Formula; Symmetry; Case; Method; Remark; Result; observed
Na6Fe2O5; Cm; -; r2SCAN; -; "calculated density 2.864 g/cc; nearest-neighbor distance averaged over all atoms 2.068 Å; lattice constant a 6.004 Å; lattice constant b 10.48 Å; lattice constant c 6.123 Å; ∠(a, c) of the conventional cell 97.39 degrees"; -
CI4; C2/c; -; r2SCAN+D3(BJ); -; "calculated density 4.478 g/cc; nearest-neighbor distance averaged over all atoms 2.177 Å; lattice constant a 10.92 Å; lattice constant b 6.951 Å; lattice constant c 10.78 Å; ∠(a, c) of the conventional cell 109.6 degrees"; CI4 (phase not stated): density = 4.34 g/cm³
HfScAl; P63/mmc; -; r2SCAN; -; "calculated density 6.815 g/cc; nearest-neighbor distance averaged over all atoms 2.865 Å; lattice constant a 4.853 Å; lattice constant c 5.983 Å; mean Sc-site bond distance (CN = 14) 3.150 Å"; -
Ba2Zn2Sn; C2/c; -; r2SCAN; -; "calculated density 5.678 g/cc; nearest-neighbor distance averaged over all atoms 2.992 Å; lattice constant a 10.83 Å; lattice constant b 6.519 Å; lattice constant c 8.949 Å; ∠(a, c) of the conventional cell 103.9 degrees"; -
Sn2BO3Br; P321; -; r2SCAN; -; "calculated density 4.576 g/cc; nearest-neighbor distance averaged over all atoms 1.902 Å; lattice constant a 4.876 Å; lattice constant c 6.628 Å; mean Sn-site bond distance (CN = 3) 2.233 Å"; -
Mo3Co3Ni2; Pmm2; -; PBEsol; -; "calculated density 9.802 g/cc; nearest-neighbor distance averaged over all atoms 2.351 Å; lattice constant a 4.571 Å; lattice constant b 4.706 Å; lattice constant c 4.584 Å; mean Ni-site bond distance (CN = 12) 2.583 Å"; -
Al4NbGa3; I4/mmm; -; r2SCAN; -; "calculated density 5.215 g/cc; nearest-neighbor distance averaged over all atoms 2.687 Å; lattice constant a 4.667 Å; lattice constant c 11.98 Å; mean Al-site bond distance (CN = 14) 2.957 Å"; -
B2Al3NP4; R3m; -; HSE06; -; "calculated density 2.735 g/cc; nearest-neighbor distance averaged over all atoms 2.006 Å; lattice constant a 3.420 Å; lattice constant c 43.25 Å; mean B-site bond distance (CN = 4) 2.042 Å"; -
In8PAs4Sb3; R3m; -; r2SCAN; -; "calculated density 5.472 g/cc; nearest-neighbor distance averaged over all atoms 2.673 Å; lattice constant a 4.421 Å; lattice constant c 86.82 Å; mean In-site bond distance (CN = 4) 2.711 Å"; -
Pd6CoSi7; P4/mmm; -; PBEsol; -; "calculated density 7.973 g/cc; nearest-neighbor distance averaged over all atoms 2.572 Å; lattice constant a 2.934 Å; lattice constant c 21.62 Å; mean Pd-site bond distance (CN = 8) 2.615 Å"; -
VNb7; P4/mmm; -; r2SCAN; -; "calculated density 8.332 g/cc; nearest-neighbor distance averaged over all atoms 2.821 Å; lattice constant a 4.613 Å; lattice constant c 6.568 Å; mean Nb-site bond distance (CN = 8) 2.834 Å"; -
Sc2Ag; I4/mmm; -; r2SCAN; -; "calculated density 4.982 g/cc; nearest-neighbor distance averaged over all atoms 2.958 Å; lattice constant a 3.319 Å; lattice constant c 11.97 Å; mean Ag-site bond distance (CN = 8) 2.958 Å"; -
Au3Sn; I4/mmm; -; r2SCAN; doubtful: two programs disagree under PBEsol; calculated density 15.43 g/cc; -
Nb2TaMoSe8; Pmm2; -; r2SCAN+D3(BJ); -; "calculated density 6.941 g/cc; nearest-neighbor distance averaged over all atoms 2.571 Å; lattice constant a 3.420 Å; lattice constant b 12.90 Å; lattice constant c 5.934 Å; mean Ta-site bond distance (CN = 6) 2.581 Å"; -
MgZr2Pt4Zn; R-3m; R-3m order with 50% unlike pairs; r2SCAN; -; "calculated density 12.72 g/cc; nearest-neighbor distance averaged over all atoms 2.685 Å; lattice constant a 4.632 Å; lattice constant c 44.36 Å"; -
MnO; P63mc; -; r2SCAN; -; "calculated density 4.330 g/cc; nearest-neighbor distance averaged over all atoms 2.065 Å; lattice constant a 3.402 Å; lattice constant c 10.86 Å; mean Mn-site bond distance (CN = 4) 2.068 Å"; MnO (manganosite, Fm-3m): density = 5.44 g/cm³
LiAlSe2; Aem2; -; HSE06; -; "calculated density 3.423 g/cc; nearest-neighbor distance averaged over all atoms 2.379 Å; lattice constant a 8.341 Å; lattice constant b 8.060 Å; lattice constant c 11.07 Å"; -
ordered CsCaAs0.5Sb0.5; P4mm; -; PBEsol; -; "calculated density 3.866 g/cc; nearest-neighbor distance averaged over all atoms 3.272 Å; lattice constant a 5.252 Å; lattice constant c 8.450 Å; mean Ca-site bond distance (CN = 4) 3.051 Å"; -
Cu3BiSe4; P-43m; -; r2SCAN; -; "calculated density 6.344 g/cc; nearest-neighbor distance averaged over all atoms 2.446 Å; lattice constant a 5.721 Å; mean Se-site bond distance (CN = 3) 2.406 Å"; -
B2 LaP; -; -; r2SCAN; -; "calculated density 5.816 g/cc; nearest-neighbor distance averaged over all atoms 3.158 Å; lattice constant a 3.647 Å; mean P-site bond distance (CN = 10) 3.256 Å"; LaP (Fm-3m): density = 5.22 g/cm³
Fe2PtMnNi4; P4/mmm; -; PBEsol; -; "calculated density 10.78 g/cc; nearest-neighbor distance averaged over all atoms 2.506 Å; lattice constant a 3.579 Å; lattice constant c 7.173 Å; mean Mn-site bond distance (CN = 12) 2.509 Å"; -
BaZn2P2; P-3m1; -; PBEsol; -; "calculated density 5.130 g/cc; nearest-neighbor distance averaged over all atoms 2.597 Å; lattice constant a 4.100 Å; lattice constant c 7.340 Å; mean P-site bond distance (CN = 4) 2.464 Å"; -
VSn3SSe7; P3m1; -; r2SCAN+D3(BJ); -; "calculated density 5.622 g/cc; nearest-neighbor distance averaged over all atoms 2.640 Å; lattice constant a 3.737 Å; lattice constant c 24.23 Å; mean V-site bond distance (CN = 6) 2.561 Å"; -
ordered TlAgSe0.5S0.5; I-4m2; -; r2SCAN; -; "calculated density 8.175 g/cc; nearest-neighbor distance averaged over all atoms 2.861 Å; lattice constant a 8.506 Å; lattice constant c 16.52 Å"; -